Computed values

At the ωB97M-V//ωB97X-D3(BJ) level, gaseous C2H2 (name: acetylene) shows a ΔE for cation relaxation from the neutral equilibrium structure of -0.11 eV.
At the ωB97X-D3(BJ) level, the reactant complex (RC) of the protolysis GaF3(g) + CH3OH(g) → Ga(CH3O)F2(g) + HF(g) (singlet state) shows a H–F distance (bond formed in the reaction) of 2.60 Å and a MBO of the H–F bond that forms in the reaction of 0.00.
According to optB88-vdW//r2SCAN+rVV10, MoCl5 adsorbed on a full inhibitor layer of diethyl sulfide (bound by Et2S → C2H5S* + C2H5*; 2.6 per nm²), less one molecule per cell, on pristine Mo(110) (lateral cell area: 1.54 nm²) (remark: not checked against measurements; the reference layer relaxed to a lower form) has an adsorption energy for molecular (undissociated) adsorption, negative if favorable of -6.17 eV.
At the r2SCAN+rVV10//rev-vdW-DF2 level, the splitting of surface-bound MoF into adsorbed molybdenum and fluorine atoms on Si-terminated Mo5Si3(110) (remark: the same calculation in rev-vdW-DF2 missed its lab check) shows an activation barrier relative to the adsorbed reactant of 1.46 eV.
According to rev-vdW-DF2, an ordered monolayer of the thiol C11H24S (R-SH → RS* + H*, R = undecyl, H* on a surface anion) on TiO2 (anatase, (101) surface, no adsorbates) (coverage 5.17 molecules nm⁻², 2 per surface cell) (remark: not checked against measurements; protons moved, so the layer isn't quite the equation's product) has a SAM formation energy per molecule vs the unfunctionalized surface and gas-phase precursor (negative if exothermic) of -1.59 eV and a reaction energy per unit area relative to the uncoated surface and gas-phase molecules (negative = favorable) of -8.2 eV/nm².
According to LAK on r2SCAN geometries, an O atom (bonded to 1 In, 1 Ga and 2 Zn at 1.87 to 2.38 Å) in low-density amorphous InGaZnO4 (5.24 g/cm³) (no defects, quench #7) (remark: such values missed their lab check; a learned potential made the glass) has a NQCC C_Q for ¹⁷O of -2.05 MHz.
At the r2SCAN+rVV10 level, the reaction SiH3Cl(g) → SiH2Cl* + H* (dissociative adsorption) at neighbouring atoms of two dimers in one row (bare Ge and bare Ge) on clean (001) surface of silicon with 2×1 periodicity (2.36 nm² slab cell) (remark: a state with two lone dangling bonds may have a lower, spin-polarized form) shows a d_Si-Ge (new bond, final state) of 2.37 Å and a d_H-Ge (new bond, final state) of 1.53 Å.
According to DFT (PBEsol), Pca2₁ ZrO2 with Y on 6.25% and Nb on 6.25% of the cation sites (uniform switching with polar-spacer interchange, (001) film, ε_biax = -2%, one quasirandom Zr28Y2Nb2O64 cell) (remark: not checked against measurements) has a ΔE_sw (switching barrier) of 36.5 meV per formula unit, a relative energy of the reversed state (initial state = 0, dopants not redistributed) of -1.4 meV per formula unit and a ½ΔP on switching, c-axis component of 60.5 μC/cm².
At the a collision-limit estimate on r2SCAN-D4//PBE0-D3(BJ) level, the gas-phase reaction Ge(NMe2)(OH)3 → Ge(NMe2)(OH)2 + OH (remark: not checked against measurements) shows a log10 of an upper bound on the high-pressure rate constant in s⁻¹ at 200 °C of -26.1, a log10 of an upper bound on the high-pressure rate constant in s⁻¹ at 300 °C of -18.4 and a log10 of an upper bound on the high-pressure rate constant in s⁻¹ at 400 °C of -13.0.
According to r2SCAN+rVV10, a neutral P atom on Si's site in clean Si(001)-2×1, with its top layer of Ge (2.36 nm² cell) (remark: this method missed its lab check; may include the trapping of the dopant's carrier) has a second-layer (first subsurface layer) segregation energy, referenced to the ninth layer, negative if favourable of -0.53 eV, a third-layer segregation energy between the dimer rows, referenced to the ninth layer, negative if favourable of -0.08 eV, a ΔE(9→3) under a dimer row, negative when favorable of -0.45 eV, a segregation energy to the 4th atomic layer from the 9th, between the dimer rows (negative = energetically favored) of -0.11 eV, a segregation energy from the ninth to the fourth atomic layer (under a dimer row), negative if favourable of -0.44 eV and a segregation energy from the ninth to the sixth atomic layer, negative if favourable of -0.13 eV.
At the RPBE//rev-vdW-DF2 level, the reaction CH3CHOH* → CH3COH* + H* on Rh(111) (remark: not checked against measurements) shows a reaction energy E_rxn, non-interacting separate adsorbates of -0.41 eV.
According to transition-state theory on rev-vdW-DF2//r2SCAN+rVV10, tricarbonyl(trimethylenemethane)ruthenium adsorbed on a full inhibitor layer of benzenethiol (bound by PhSH + NH2* → C6H5S* + NH3; 3.4 per nm²), less one molecule per cell, on amorphous Si3N4 with 4.3×10¹⁴ cm⁻² NH2 and 4.3×10¹⁴ cm⁻² NH (in-plane cell area 1.16 nm², pressure of the gas 10 Pa) (remark: not checked against measurements; one patch of a glass that a learned potential made; the slab has a lower form; with estimated vibrations) has a lg θ_eq for molecular adsorption at 250 °C, with no reactions considered of -10.1.
At the LAK on r2SCAN geometries level, a Zn atom (bonded to 4 O; 3.40 Å from the defect) at an O vacancy holding one H (charge +1; as H on metal; the missing O was bonded to 1 Ga and 3 Zn; nearest metals Zn at 1.5 Å, Zn at 2.1 Å, Zn at 2.1 Å, Ga at 2.4 Å and Zn at 3.4 Å) in amorphous Ga-Zn oxide (Ga:Zn = 1:5) (remark: such values missed their lab check; a learned potential made the glass) shows a C_Q(⁶⁷Zn) of 25.6 MHz.
According to DFT (PBEsol), substitutional Nb (Ir site) at the 1/2⟨110⟩ dislocation of edge character in cubic Ir (Fm-3m, No. 225) (1/2⟨110⟩(111) slip system, dislocation line along ⟨112⟩, one defect every 9.4 Å along the dislocation) has a nearest-neighbor distance of Nb in the bulk of 2.71 Å and a q_Löwdin(Nb), bulk of 0.10 e.
At the CCSD(T)//ωB97X-D3(BJ) level, the gas-phase dissociative ionization e⁻ + InMe(NMe2) → In(NMe2)⁺ + CH3 + 2 e⁻ (remark: not checked against measurements) shows a thermodynamic energy threshold E_thr at 0 K of 7.70 eV.
According to r2SCAN with spin–orbit coupling, tetragonal Al1 B2 Ir5 Mg2 (P4/mbm, No. 127) (r2SCAN-relaxed structure) has an average Fermi velocity of 6.03 ×10⁵ m/s.